Simulation summary

crystal & symmetry & system & method & remark & mean electron mass [m_e] & measured \\
\hline
rhombohedral potassium niobate & - & -2.25% isotropic strain within the (0001) plane & DFT (PBE) & - & 0.63 & - \\
AlInN₂ & #160 & +0.8% isotropic strain within the (0001) plane & DFT (PBE) & - & 0.13 & - \\
TiSi₂C₃ & #119 & - & DFT (PBEsol) & doubtful & 0.30 & - \\
zinc-blende InP & F-43m & -1.2% uniaxial strain along [110] & TPSS & - & 0.05 & unstrained InP (F-43m): electron mass 0.077 m_e (at Γ) \\
ZnMgO₂ & #187 & -3% isotropic strain within the (0001) plane & DFT (PBEsol) & - & 0.25 & - \\
NaCl-type strontium oxide & - & - & DFT (PBEsol) & - & 0.50 & electron mass 0.77 m_e (polaron, Hall mobility) \\
GaYN₂ & #115 & -2% isotropic strain within the (001) plane & DFT-LDA & - & 0.23 & - \\
wurtzite AlN & P63mc & +3% uniaxial strain along [11-20], other dimensions held & PBE+D3(BJ) & - & 0.29 & - \\